1. monoclinic PdSO3 in P2_1/m, #11: optB86b-vdW net magnetic moment μ 0.0 Bohr magnetons per atom
2. tetragonal InAlWO6 in P4_2nm, #102: r2SCAN meta-GGA net magnetic moment μ 0.0 Bohr magnetons per atom
3. NaGaTeSe in Cc: r2SCAN+rVV10 net magnetic moment μ 0.0 Bohr magnetons per atom
4. monoclinic Na2SO4 in C2, #5: HSE06 hybrid DFT net magnetic moment μ 0.0 Bohr magnetons per atom
5. cubic Li2CuAl in F-43m, #216: r2SCAN meta-GGA net magnetic moment μ 0.0 Bohr magnetons per atom
6. CaYBe4Si4 in P4/mmm: r2SCAN meta-GGA net magnetic moment μ 0.0 Bohr magnetons per atom
7. MgMoPt in F-43m: r2SCAN meta-GGA net magnetic moment μ 0.0 Bohr magnetons per atom
8. monoclinic K2TlSbS3 in Cm, #8: r2SCAN+rVV10 net magnetic moment μ 0.0 Bohr magnetons per atom